At the r²SCAN+rVV10 level, a Mo atom (bonded to 4 N) of intact adsorbed Mo(NtBu)2(NMe2)2 on Al2O3 (amorphous, 7.2 surface OH per nm²) (coverage 0.45 per nm²) (remark: one small patch, and a learned potential made the glass; the surface is metastable, as it has a lower form; at best metastable, as a reacted form is lower; a bond of the surface opens) shows a shortest bond length Mo-N of 1.74 Å, a longest bond length Mo-N of 2.16 Å and a height above the adsorbate-free surface's top heavy atom of 1.1 Å.